Simulation summary

compound & system & theory & remark & activation barrier relative to the adsorbed reactants [eV] \\
\hline
F-covered SiO2(0001) (α-quartz, 9.7 F/nm²) & etch step (*O)SiF3 + HF(g) + HF(g) → *OH + HF(g) + SiF4(g) (HF breaking the last Si-O back bond, with a second HF as the proton's relay; once the site has reacted with 1 HF), lateral cell size: 1.44 nm² & HSE06-D3(BJ)//r2SCAN+rVV10 & r2SCAN+rVV10 missed its lab check on barriers; a higher saddle may lie on the way; a lower adsorbed state, with the proton already passed, may exist; the saddle covers only a later part of the step & 1.49 \\